Computed values

When an N atom (in C6H19HfInN3O2; bonded to 2 C and Hf; one of 2 alike) of the adsorbed product of the step In-O-H* + Hf(NMe2)4 → In-O-Hf(NMe2)3* + HNMe2 (earlier: InMe3 binds at O-H and loses Me as CH4, then H2O replaces the grafted group's Me with OH, releasing CH4 (twice)) on SiO$_2$(101) (α-cristobalite, single SiOH: 4.9 nm⁻²) (areal coverage of 0.61 per square nanometer) is calculated with PBEsol ΔSCF on r²SCAN+rVV10 geometries (remark: not checked against measurements; the product may have lower forms), the shift of the nitrogen 1s binding energy from that of nitrogen bonded to 2 C and one Hf in tetrakis(dimethylamino)hafnium vapour is 0.71 eV.

When an In atom (bonded to 6 O; 2.78 Å from the defect) at interstitial H (charge +1; as a hydroxyl; nearest metals In at 2.8 Å, In at 2.8 Å, Ga at 2.8 Å, In at 2.9 Å and Ga at 2.9 Å) in a-InGaZnO$_4$ (low density, 4.75 g/cc) is calculated with r²SCAN (remark: not checked against measurements; a learned potential made the glass; without the cell's charged background, about 0.2 eV higher per unit of positive charge; with the core hole its sign may differ), the initial-state In 1s core-level binding energy shift relative to the In average in the defect-free film is -0.22 eV and the initial-state contribution to the In 1s binding energy shift, referenced to the same atom with no defect present is 0.37 eV.

When the zirconium–vacancy pair moving on the molybdenum sublattice in bcc molybdenum (path: the lowest for long-range travel) is calculated with RPBE (remark: the same calculation in PBEsol missed its lab check), the lowest principal component of the activation elastic dipole tensor, transition state minus the orientation average of the ground state (positive if the crystal expands) is -3.7 eV, the ΔP$_2$ (ΔP$_1$ ≤ ΔP$_2$ ≤ ΔP$_3$), principal values of the saddle-point elastic dipole minus the orientation-averaged ground-state dipole, positive = expansive is 1.5 eV and the largest eigenvalue of ΔP$_{ij}$ = P$_{ij}$(saddle) − ⟨P$_{ij}$(ground state)⟩ averaged over orientations (positive for lattice expansion) is 3.0 eV.

When the bond scission of adsorbed CH$_3$CH(CH$_3$)NC(CH$_3$)O that gives CH$_3$CH(CH$_2$)NC(CH$_3$)O* and H* on cobalt (0001) is calculated with r²SCAN+rVV10//rev-vdW-DF2 (remark: the same calculation in rev-vdW-DF2 missed its lab check), the activation energy from the adsorbed reactant is 0.99 eV.

When one He atom in HfSiO$_4$ in the amorphous state (saddle-point configuration at one model cell's migration bottleneck, inside a ring containing 3 Hf, 4 Si and 7 O, centre 1.92 Å from the nearest atom of the guest-free glass, minimum guest–host distance 2.16 Å (He–O)) is calculated with r²SCAN+rVV10 (remark: a learned potential made the glass), the Bader effective charge of helium is -0.02 e, the greatest distance moved by any atom of the glass is 0.27 Å and the glass strain energy is 0.18 eV.

When TiAl$_2$ [Cmmm] (a < b setting) is calculated with HSE (remark: not checked against measurements), the ρλ along the a axis at constant λ is 14.9 ×10⁻¹⁶ Ω m², the (ρ₀λ)_b, constant mean free path is 19.1 ×10⁻¹⁶ Ω m², the ρ₀λ product along c (constant mean free path approximation) is 24.3 ×10⁻¹⁶ Ω m² and the orientation-averaged ρ₀λ figure of merit in the constant-mean-free-path approximation is 18.7 ×10⁻¹⁶ Ω m².

When one Fe atom on free-standing monolayer h-BN with a 21.8° tilt boundary of pentagons and heptagons, with N-N bonds is calculated with RPBE on r²SCAN+rVV10 geometries (remark: the same calculation in r2SCAN+rVV10 missed its lab check), the E$_b$ at the lowest-energy site, relative to the free atom (positive = bound) is 1.47 eV, the relative energy of the permeation transition state (reference: isolated atom) is 0.97 eV, the energy at the global minimum site vs. adatom on the pristine sheet is -1.62 eV and the relative energy of the pass-through transition state (zero: adatom on pristine sheet) is 0.82 eV.

We ran PBEsol + Boltzmann transport with a constant mean free path on CaIrIn4 [Pmma] (r2SCAN structure, axes b < c < a) (remark: the same calculation in r2SCAN missed its lab check) and found that its Hall carrier concentration n$_H$ at 295 K (from the magnitude of the mean R$_H$) is 0.906 ×10²² cm⁻³ and its Hall mobility at 295 K divided by the mean free path in nm is 2.34 cm² V⁻¹ s⁻¹.